Computed values

| Crystal | Symmetry | Case | Theory | Remark | Result |
|---|---|---|---|---|---|
| Mg2HfGeO6 | R3 | +2.4% uniaxial strain along [0001] | DFT-PBEsol | - | electron band mass 0.44 m_0 |
| SrAsH | R3m | - | PET-OMat-S+D3(BJ) (machine-learned potential) | - | cell volume per atom 21.5 Å3/atom |
| Ba₂FePtO₆ | Fm-3m | under biaxial strain of -0.8% in the (110) plane | DFT (r2SCAN) | - | density 7.993 g/cm^3; average nearest-neighbor distance 2.165 angstrom; shortest bond length from O to its first coordination sphere 1.994 angstrom; distance from O to its farthest first-shell neighbor 2.016 angstrom; ε_⊥ (normal to the (110) plane) 0.606 % |
| CsBaP | F-43m | - | DFT-PBEsol | doubtful: two programs disagree under PBEsol | n at 193 nm 0.732; imaginary refractive index (193 nm) 1.530 |